First-principles data

r2SCANh gives Ag2CdSiSe4 in I-42m a formation energy per atom of -0.5 eV atom⁻¹.
r²SCAN gives V2RuN in P63/mmc a net magnetic moment μ of 0.0 μ_B/atom.
Boltzmann equation in r2SCAN gives Pb2PtO6 in Pnnm (temperature: 300) an average frequency-normalised phonon broadening at room temperature at the r2SCAN level of 1.6 % and a proportion of κ_L due to wave-like phonon tunnelling at room temperature (Boltzmann equation, r2SCAN) of 4.28 %.
HSE06 gives Cd4BeSe5 in I-4 a calculated E_g (direct) of 1.97 eV.
r²SCAN predicts that SrAgIn4(010) surface in Cmcm has a vacuum work function of 4.0 eV.
r²SCAN gives BaZrTeO6 in P-31c a theoretical density of 5.16 g/cm^3, a decomposition energy ΔE_d (compound minus competing phases) of 11 meV atom⁻¹ and a cohesive energy of 5.53 eV atom⁻¹.
an index that was given by hand predicts that CaCuN in P42/mmc (gap: HSE06, wavelength: 193, period: 100, width: 30, height: 150) (remark: with an index that was given by hand) has a 193 nm extinction ratio as a wire-grid polarizer of 18.6 dB, a wire-grid transmittance T at λ = 193 nm of 27 %, a film refractive index at 193 nm of 1.57 and an optical constant k of the film at 193 nm of 1.44.
r²SCAN predicts that barium metasilicate (BaSiO3) in C2/c has a formation energy per atom of -3.2 eV atom⁻¹. In the lab, BaSiO3 (amorphous) shows a formation enthalpy of -376 kcal/mol (298 K, glassy).
r2SCAN+rVV10 predicts that the (10-10) surface of Ca3BiN in P63/mmc (remark: about 1.6 eV less on a face of like energy) has an ionization potential (semilocal DFT) of 3.56 eV and an electron affinity (semilocal DFT) of 2.40 eV.
r2SCAN+rVV10 gives Sb4O5Cl2 in P21/c an incompressibility of 38 GPa.
Meep, on r2SCAN+rVV10 gives Hf2Sb3Te in Pnnm a wire-grid polarization extinction ratio (PER) at 248 nm of 31.6 dB and a WGP transmittance T at λ = 248 nm of 51 %.
r2SCANh predicts that Ca2Ge3O8 in C2/m has a calculated E_g (direct) of 5.22 eV, a theoretical density of 4.72 g/cm^3 and a decomposition energy ΔE_d (compound minus competing phases) of 20 meV atom⁻¹.
Boltzmann equation in PET-MAD, on a structure that the potential relaxed and DFT didn't predicts that La5B2N6 in C2/m (temperature: 300) (remark: without scattering by electrons; metallic, and in good metals electrons carry most of the heat; the lattice part leaves out scattering by electrons, so may be too high) has a κ_lat along the b axis at room temperature from the phonon Boltzmann equation with a machine-learned potential of 6.10 W/m·K and a lattice contribution to the c-axis thermal conductivity at room temperature from Boltzmann transport theory with a machine learning potential (MLP) of 5.51 W/m·K.
r²SCAN predicts that Hg4Se3S in P3221 has a formation energy per atom of -0.3 eV atom⁻¹.
r²SCAN predicts that Fe5Ga2Si(112) surface in P4/mmm has a vacuum work function of 4.6 eV.
r²SCAN predicts that the (01-12) surface of molybdenum trifluoride (MoF3) in R-3c (remark: may be polar) has a surface energy per unit area of 1.0 J/m^2.